We ran r2SCAN on Ta2NiH2 in I4/mmm and found that its ρ_calc is 13.68 g/cm3, its signed distance to the hull of all other phases (positive above) is 86 meV atom⁻¹, its atomization energy per atom is 5.20 eV per atom and its density of states at the Fermi level is 0.46 per eV per atom. When RbEuS2 in R-3m is calculated with r2SCAN, the ρ_calc is 4.31 g/cm3, the signed distance to the hull of all other phases (positive above) is 32 meV atom⁻¹, the atomization energy per atom is 4.04 eV per atom and the density of states at the Fermi level is 0.66 per eV per atom. We ran r2SCAN+rVV10 on WTeO5 in P2/c and found that its ρ_calc is 6.52 g/cm3, its signed distance to the hull of all other phases (positive above) is 59 meV atom⁻¹ and its atomization energy per atom is 5.35 eV per atom. When RbSn3As3 in Pnma is calculated with r2SCAN+rVV10, the ρ_calc is 5.28 g/cm3, the signed distance to the hull of all other phases (positive above) is -47 meV atom⁻¹ and the atomization energy per atom is 3.25 eV per atom. We ran r2SCAN on Ra3Co(CN)3 in P6_3/m and found that its ρ_calc is 6.11 g/cm3, its signed distance to the hull of all other phases (positive above) is -90 meV atom⁻¹ and its atomization energy per atom is 5.25 eV per atom. When Ga3Al2SiSb4 in C2 is calculated with r2SCAN, the ρ_calc is 4.69 g/cm3, the signed distance to the hull of all other phases (positive above) is 70 meV atom⁻¹, the atomization energy per atom is 3.18 eV per atom and the density of states at the Fermi level is 0.28 per eV per atom. We ran r2SCAN on LiMg2Ga3 in P63/mmc and found that its ρ_calc is 4.14 g/cm3, its atomization energy per atom is 2.41 eV per atom and its density of states at the Fermi level is 0.315 per eV per atom. We ran r2SCAN+rVV10 on K2PtAs2 in Cmcm and found that its ρ_calc is 5.28 g/cm3, its signed distance to the hull of all other phases (positive above) is 182 meV atom⁻¹, its atomization energy per atom is 3.24 eV per atom and its density of states at the Fermi level is 0.69 per eV per atom. When tetragonal tin difluoride is calculated with r2SCAN+rVV10, the ρ_calc is 5.00 g/cm3, the signed distance to the hull of all other phases (positive above) is 9 meV atom⁻¹ and the atomization energy per atom is 4.18 eV per atom. In the lab, SnF2 (C2/c) shows a cohesive energy of 3.81 eV per atom (heats of formation). In the lab, SnF2 (monoclinic, C2/c) shows a density of 4.87 g/cm³ (single crystal). We ran PBEsol on Rb2NbO3F in Cm and found that its ρ_calc is 4.79 g/cm3. When PbSn(BF4)F3 in P1 is calculated with r2SCAN, the ρ_calc is 4.94 g/cm3, the signed distance to the hull of all other phases (positive above) is -11 meV atom⁻¹ and the atomization energy per atom is 4.61 eV per atom. We ran rev-vdW-DF2 on PbHgI4 in C2/m and found that its ρ_calc is 6.40 g/cm3 and its signed distance to the hull of all other phases (positive above) is 32 meV atom⁻¹.